First-principles data

Calculations on thermal ALD of Mo3Si on Si-terminated Mo3Si(110) from MoCl5, then SiH3CH3 (doses: 10 Pa for 2 s then 100 Pa for 10 s, with 5 s purges) with a mean-field microkinetic model on rev-vdW-DF2 (worse than guessing on published processes) (remark: this model missed its lab check; saturation is unsure, as dense layers rebuild the surface; no growth of Mo3Si, with solid C favoured; that may be false, as this functional puts deposition too far uphill; not yet steady) yield a net per-cycle Mo growth at 200 °C of 0.00 atoms/nm² and a net per-cycle Si growth at 200 °C of 0.041 atoms/nm².
With a mean-field microkinetic model on optB88-vdW//rev-vdW-DF2 (worse than guessing on published processes), we obtain for thermal ALD of Mo on Mo(110) from MoO2F2, then NH3 (doses: 10 Pa for 2 s then 100 Pa for 10 s, with 5 s purges) (remark: this model missed its lab check; saturation is unsure, as dense layers rebuild the surface; no growth of Mo, with solid MoN favoured; that may be false, as this functional puts deposition too far uphill; not yet steady) a net per-cycle Mo growth at 100 °C of 0.00 atoms/nm².
Calculations on thermal ALD of MoSi₂ on the Si-terminated (112) face of MoSi₂ in its tetragonal structure (MoO₂Cl₂ pulse then SiH₃N(CH₃)₂ pulse) (doses: 10 Pa for 2 s then 100 Pa for 10 s, with 5 s purges) with a mean-field microkinetic model on optB88-vdW//rev-vdW-DF2 (worse than guessing on published processes) (remark: this model missed its lab check; some by-products' volatility is assumed; saturation is unsure, as dense layers rebuild the surface; no growth of MoSi2, with solid SiO2 favoured; that may be false, as this functional puts deposition too far uphill) yield a net per-cycle Mo growth at 100 °C of 0.00 atoms/nm², a net per-cycle Si growth at 100 °C of 0.00 atoms/nm², a net per-cycle Mo growth at 200 °C of 0.00 atoms/nm², a net per-cycle Si growth at 200 °C of 0.00 atoms/nm², a net per-cycle Mo growth at 400 °C of 0.00 atoms/nm² and a net per-cycle Si growth at 400 °C of 0.00 atoms/nm².